Computed values

Task: estimate the ωB97M-V/SMD//B3LYP-D4 result for the aqueous cleavage of the Si-O bond of Si(CH3)(OH)2-OSiH3 (a cluster model of a low-k organosilicate) by water (helped by H3PO4) (3 further explicit waters, etchant at 1 mol/L, an alternative to the lowest path found, direct path with no adduct) (remark: this method missed its lab check).
Answer: overall free-energy barrier ΔG‡ (25 °C, largest climb from the reactants or any earlier minimum) 102.2 kJ mol⁻¹

Q: What does ωB97M-V/C-PCM//B3LYP-D4 give for the aqueous cleavage of the Si-O bond of Si(OH)3-OCH3 (a cluster model of deposited SiO2) by HF with H3O⁺ (3 additional explicit water molecules, 1 M preassociated etchant, associative pathway) (remark: this method missed its lab check)?
A: The overall free-energy barrier ΔG‡ (25 °C, largest climb from the reactants or any earlier minimum) is 61.9 kJ mol⁻¹ and the common logarithm of the transition-state theory (TST) rate per bond per second with 1 molar pre-associated etchant at 25 °C is 1.9.

Q: What does ωB97M-V/C-PCM//B3LYP-D4 give for the aqueous cleavage of the Si-O bond of SiF3-OSi(OH)2F (a cluster model of SiO2) by water (helped by H3PO4) (3 further explicit waters, etchant at 1 mol/L, an alternative to the lowest path found, associative path) (remark: this method missed its lab check; rough, as a constrained structure stands in for a saddle)?
A: The overall free-energy barrier ΔG‡ (25 °C, largest climb from the reactants or any earlier minimum) is 51.6 kJ mol⁻¹.

Q: What does r2SCAN-D4/SMD//B3LYP-D4 give for HCl-induced splitting of VO(OH)$_2$-OVO(OH)$_2$ (V$_2$O$_5$ model cluster) at its V–O bond under aqueous conditions (pathway via initial coordination of the entering group to the metal, an alternative to the lowest one located, 3 additional explicit waters, preassembled etchant at 1 mol/L) (remark: this method missed its lab check; the metal has fewer neighbors than in many solids, so may react far more easily than its film; the metal may hold too few waters; ωB97M-V's barriers on metals are below measured ones; forms with a further bridge, which can be much lower, were left out)?
A: The overall free-energy barrier ΔG‡ (25 °C, largest climb from the reactants or any earlier minimum) is 75.4 kJ mol⁻¹.